{"formula": "MoBO3", "sg": "C2/c", "xc": "r2SCAN+U", "shear modulus [GPa]": 126, "E-modulus [GPa]": 320}
{"formula": "NaCa2Ni2V2O12As", "sg": "P21/c", "xc": "r2SCAN+U", "shear modulus [GPa]": 45, "E-modulus [GPa]": 117}
{"formula": "Os5Zr4Sc", "sg": "P4/m", "xc": "r²SCAN", "shear modulus [GPa]": 108, "E-modulus [GPa]": 277}
{"formula": "Hf4SiB7", "sg": "P-6m2", "xc": "r²SCAN", "shear modulus [GPa]": 198, "E-modulus [GPa]": 464}
{"formula": "Fe3MgCaSi3N8", "sg": "P-4", "xc": "r²SCAN", "shear modulus [GPa]": 75, "E-modulus [GPa]": 198}
{"formula": "CaB2C16", "sg": "C2/m", "xc": "r²SCAN", "shear modulus [GPa]": 85, "E-modulus [GPa]": 203}
{"formula": "SiO2", "sg": "Cc", "xc": "r²SCAN", "shear modulus [GPa]": 24, "E-modulus [GPa]": 52, "measured": "SiO2 (amorphous, fused silica): Young's modulus = 73.1 GPa (298 K); SiO2 (amorphous, silica glass): shear modulus = 31.2 GPa"}
{"formula": "HfCu3", "sg": "Pmmn", "xc": "r²SCAN", "shear modulus [GPa]": 44, "E-modulus [GPa]": 120}
{"formula": "TaTi2HfN4", "sg": "Cmcm", "xc": "r²SCAN", "shear modulus [GPa]": 175, "E-modulus [GPa]": 439}
{"formula": "Cs2AgSbSe4", "sg": "P-1", "xc": "r2SCAN+rVV10", "shear modulus [GPa]": 7, "E-modulus [GPa]": 19}
{"formula": "BiPb2In", "sg": "I4/mmm", "xc": "r²SCAN", "shear modulus [GPa]": 10, "E-modulus [GPa]": 27}
{"formula": "CaB2O4", "sg": "P21/c", "xc": "r²SCAN", "shear modulus [GPa]": 107, "E-modulus [GPa]": 265}
{"formula": "Bi5K11O12", "sg": "Cm", "xc": "r2SCAN+rVV10", "shear modulus [GPa]": 17, "E-modulus [GPa]": 44}
{"formula": "ordered Ta0.5Nb0.5MoCN", "sg": "P3m1", "xc": "r²SCAN", "shear modulus [GPa]": 220, "E-modulus [GPa]": 545}
{"formula": "Rh7As5Se11", "sg": "R3", "xc": "r²SCAN", "shear modulus [GPa]": 76, "E-modulus [GPa]": 187}
{"formula": "HfTiCuGa2Al3", "sg": "Pmm2", "xc": "GGA-PBEsol", "shear modulus [GPa]": 81, "E-modulus [GPa]": 198}
{"formula": "Ti2GaNi4Li5O12", "sg": "C2", "xc": "r²SCAN", "shear modulus [GPa]": 98, "E-modulus [GPa]": 243}
{"formula": "MgZnBe4N4", "sg": "P-3m1", "xc": "r²SCAN", "shear modulus [GPa]": 121, "E-modulus [GPa]": 304}
{"formula": "Sr18NiTi6Si2O36", "sg": "Fmmm", "xc": "r²SCAN", "shear modulus [GPa]": 80, "E-modulus [GPa]": 201}
{"formula": "α-Zr2N2S", "xc": "r2SCAN+rVV10", "shear modulus [GPa]": 87, "E-modulus [GPa]": 224}
{"formula": "PtFe2Mn", "sg": "P4/mmm", "xc": "r²SCAN", "shear modulus [GPa]": 45, "E-modulus [GPa]": 123}
{"formula": "BeYSi", "sg": "I41md", "xc": "r²SCAN", "shear modulus [GPa]": 87, "E-modulus [GPa]": 201}
{"formula": "TaRaO3", "sg": "Pm-3m", "xc": "r²SCAN", "shear modulus [GPa]": 104, "E-modulus [GPa]": 265}
{"formula": "Ga2PtO5", "sg": "C2/m", "xc": "r²SCAN", "shear modulus [GPa]": 54, "E-modulus [GPa]": 140}
{"formula": "SrO2", "sg": "I4/mmm", "xc": "r2SCAN+rVV10", "shear modulus [GPa]": 52, "E-modulus [GPa]": 130}
{"formula": "Pr2O2S", "sg": "P63/mmc", "xc": "r2SCAN+rVV10", "shear modulus [GPa]": 55, "E-modulus [GPa]": 142}
{"formula": "PtNb6Ge", "sg": "Pm-3", "xc": "r²SCAN", "shear modulus [GPa]": 84, "E-modulus [GPa]": 221}
{"formula": "Sn3Th3Lu2B", "sg": "P63/mcm", "xc": "r²SCAN", "shear modulus [GPa]": 50, "E-modulus [GPa]": 124}
{"formula": "MoNb2Se", "sg": "P4/nmm", "xc": "r²SCAN", "shear modulus [GPa]": 42, "E-modulus [GPa]": 106}
{"formula": "ZrBaPo3", "sg": "Pnma", "xc": "r2SCAN+rVV10", "shear modulus [GPa]": 20, "E-modulus [GPa]": 50}
{"formula": "Hg2CdZnSe4", "sg": "I-4", "xc": "r2SCAN+rVV10", "shear modulus [GPa]": 16, "E-modulus [GPa]": 45}
{"formula": "half-Heusler TiFeTe", "xc": "r²SCAN", "shear modulus [GPa]": 83, "E-modulus [GPa]": 212}